{"formula": "GaAs", "case": "Na incorporated on the Ga sublattice, charge -1, spin 1/2, about C3v symmetry, nucleus: Na with 4 As at 2.65 to 2.68 Å, part of the defect, 2.68 Å from the atom with the most spin", "xc": "HSE", "remark": "the isotropic part lacks core polarization", "principal ²³Na hyperfine coupling constant (smallest in magnitude) [MHz]": 6.85, "principal ²³Na hyperfine coupling constant (intermediate in magnitude) [MHz]": 6.85, "largest-magnitude principal value of the ²³Na hyperfine tensor [MHz]": 34.0}
{"formula": "quartz (SiO2)", "sg": "P3_221, #154", "case": "C incorporated on the Si sublattice next to an interstitial Na atom, charge 0, spin 1/2, about C1 symmetry, nucleus: Na with 6 O at 2.10 to 2.77 Å, part of the defect, 2.91 Å from the atom with the most spin", "xc": "HSE", "remark": "the isotropic part lacks core polarization", "principal ²³Na hyperfine coupling constant (smallest in magnitude) [MHz]": 8.61, "principal ²³Na hyperfine coupling constant (intermediate in magnitude) [MHz]": 8.90, "largest-magnitude principal value of the ²³Na hyperfine tensor [MHz]": 11.2}